Q: What does HSE06 (partly with r2SCAN force constants) + T-matrix and Boltzmann transport give for K incorporated on the Ga sublattice in β-Ga2O3 [#12] (octahedrally coordinated Ga site, q = -2, defect density 1e20 cm⁻³, without phonon-carrier scattering, orientation-averaged) (remark: the same calculation in r2SCAN missed its lab check on dopants that give free carriers)?
A: The κ_L (300 K, defect mass perturbation only) is 16.0 W/(m·K).

Task: estimate the HSE06 result for Mg on Al's site next to interstitial H in theta-Al2O3 [C2/m] (charge -1, spin 1/2, on the Al site with 6 O at a mean 1.93 Å, about C1 symmetry, nucleus: Mg with 6 O at 1.97 to 2.12 Å, part of the defect, 2.52 Å from the atom with the most spin) (remark: this charge is never the stable one).
Answer: ²⁵Mg NQCC 5.57 MHz, asymmetry parameter of the electric-field-gradient (EFG) tensor 0.56 and Voronoi spin population of the atom -0.002 electrons

Q: What does RPBE ΔSCF on r2SCAN+rVV10 geometries give for a surface W atom (bonded to 10 W, and to O and C of the adsorbate; 0.1 Å above the adsorbate-free surface's top heavy atom; one of 2 alike) beside intact adsorbed RuCpEt(CO)2 on bare W(110) surface (areal coverage of 0.88 per square nanometer) (remark: its lab check passed, but had no case like this)?
A: The W 4f7/2 core-level binding energy (CLBE, Fermi-level reference, aligned to one measured peak) is 31.31 eV and the XPS chemical shift of W 4f7/2 from the substrate component is -0.08 eV.

Q: What does LAK on r2SCAN geometries give for an O atom (bonded to 2 Ga and 1 Zn at 1.86 to 1.92 Å) in amorphous Ga-Zn-O with Ga:Zn = 1:5 (quenched sample no. 7, free of defects) (remark: such values missed their lab check; a learned potential made the glass)?
A: The electric quadrupole coupling constant C_Q of the O-17 nucleus is 5.78 MHz.

Q: What does HSE06 ΔSCF on r2SCAN+rVV10 geometries give for an N atom (bonded to H, N and C; donating an H bond to O) of intact adsorbed benzotriazole on hydroxylated m-ZrO2(-111) at a bridging OH coverage of 4.5 nm⁻² (areal coverage of 0.75 per square nanometer) (remark: its lab check passed, but had no case like this; at best metastable, as a reacted form is lower; a bond of the surface opens)?
A: The N 1s BE (vs. E_vac of the adsorbate-free surface, one-point calibration to experiment) is 405.48 eV.

Q: What does RPBE give for the Σ13 (320)[001] symmetric tilt grain boundary in β-Sn (remark: the same calculation in r2SCAN missed its lab check; may depend on the cell's size)?
A: The specific grain boundary energy is 0.150 J/m2.

Q: What does HSE06 on r2SCAN geometries give for a Zn atom (bonded to 4 O; 2.94 Å from the defect) at an O vacancy holding one H (charge +1; as H on metal; the missing O was bonded to 1 Ga and 3 Zn; nearest metals Zn at 1.7 Å, Zn at 2.0 Å, Ga at 2.1 Å, Zn at 2.9 Å and Ga at 3.4 Å) in amorphous Ga-Zn-O with Ga:Zn = 1:1 (remark: such values missed their lab check; a learned potential made the glass)?
A: The ⁶⁷Zn C_Q is 25.5 MHz.

Q: What does HSE06 on r2SCAN geometries give for an O atom (bonded to 3 Ga; 2.72 Å from the defect) at an O vacancy with one H 3.7 Å away (charge -1; as H on metal; the missing O was bonded to 1 In and 2 Ga; the metals nearest to the vacant site are In at 1.5 Å, In at 2.0 Å, In at 2.4 Å, In at 3.3 Å and Ga at 3.3 Å) in amorphous In-Ga-O with In:Ga = 1:1 (remark: such values missed their lab check; a learned potential made the glass; it may ionize in a larger cell; metals trap two of the electrons, and in HSE06 such forms are almost never as stable as charge +1)?
A: The electric quadrupole coupling constant C_Q of the O-17 nucleus is 5.88 MHz.

Q: What does DD-r2SCAN give for N on a lattice site adjacent to Ge on a lattice site in cubic diamond (C) (global-minimum configuration found for each charge state)?
A: The (+1/0) CTL above the VBM is 3.64 eV, the pressure coefficient of the (+1/0) charge transition level with respect to the valence band edge is 12 meV/GPa and the shift per unit pressure of the (+1/0) trap depth measured from the conduction band edge, E_C − E_T is -6 meV/GPa.

Q: What does r2SCAN-D4//ωB97X-D3(BJ) give for the gas-phase dissociative ionization e⁻ + Ge(MeCp)2 → Ge(MeCp) + MeCp⁺ + 2 e⁻ (remark: not checked against measurements; a ground state's spin is unsure)?
A: The E_th (thermochemical, 0 K) is 10.37 eV.

Task: estimate the r2SCAN on HSE06 geometries result for Ta incorporated on the Hf sublattice in orthorhombic HfO2 [#29] (charge -2, spin 1/2, about C1 symmetry, nucleus: O with 3 Hf at 2.05 to 2.49 Å and 1 Ta at 2.10 Å, 2.1 Å from the atom with the most spin) (remark: this charge is never the stable one; the electron may be partly the host's own; in a test radical the isotropic part was over 25% off the all-electron value).
Answer: ¹⁷O Fermi contact term -4.42 MHz and electron–nuclear dipolar coupling constant T for ¹⁷O (A∥ = A_iso + 2T) -4.64 MHz

Task: estimate the binary-encounter-Bethe (BEB) theory on G0W0 levels//ωB97X-D3(BJ) result for gaseous PbI4 (name: lead tetraiodide) (remark: not checked against measurements; too low, as an outer core shell is left out).
Answer: total ionisation cross section σ_ion for 70 eV electrons 25.4 Å², total ionisation cross section σ_ion for 100 eV electrons 22.9 Å², total ionisation cross section σ_ion for 200 eV electrons 16.3 Å², total ionisation cross section σ_ion for 500 eV electrons 8.81 Å² and total ionisation cross section σ_ion for 1000 eV electrons 5.16 Å²

Task: estimate the PBEsol on HSE06 geometries result for the Ga vacancy adjacent to S incorporated on the As sublattice in cubic GaAs (charge -1, spin 1/2, about Cs symmetry, nucleus: As with 3 Ga at 2.43 to 2.47 Å, with the most spin, mean of 2 alike).
Answer: quadrupole coupling constant e²qQ/h of ⁷⁵As 32.8 MHz and Voronoi spin population of the atom 0.188 electrons

Task: estimate the harmonic transition-state theory on RPBE//rev-vdW-DF2 result for the elementary step CH2CHCHCH2* → CH2CHCCH2* + H* on O-covered Rh(211) with 5.6 preadsorbed O atoms per nm² (slab cell with a surface area of 1.07 nm²) (remark: the layer rearranges into a higher form than its reference, and a lower one may exist; the search may have missed a lower arrangement of the layer).
Answer: log10 k_f(200 °C) in s⁻¹ -0.3, log10 k_f(300 °C) in s⁻¹ 1.9, log10 k_f(400 °C) in s⁻¹ 3.5 and log10 of the reverse rate constant in s⁻¹ at 300 °C, per site at unit coverages 9.3

Task: estimate the rev-vdW-DF2 result for an isolated Cr adatom on H-terminated 4H-SiC(0001) (one H per topmost Si) (remark: the same calculation in r2SCAN+rVV10 missed its lab check on barriers).
Answer: lowest hopping diffusion barrier 0.030 eV

Q: What does TASK on r2SCAN geometries give for Cl-doped wurtzite CdSe (P6₃mc) with Cl on 2.78% of the Se sites (4.9×10²⁰ cm⁻³) (periodic dopant array, charge state q = 0, cell fixed to the undoped r2SCAN+rVV10 lattice, no SOC) (remark: not checked against measurements)?
A: The doped-to-undoped band velocity ratio at the Fermi surface, corrected for supercell band folding is 0.98, the spectral weight of the band crossing E_F after unfolding is 97 %, the contribution of chlorine orbitals to the band on the Fermi surface (FS) is 1.3 % and the projected weight of the undoped band on the atom to be replaced, at the Fermi surface is 1.3 %.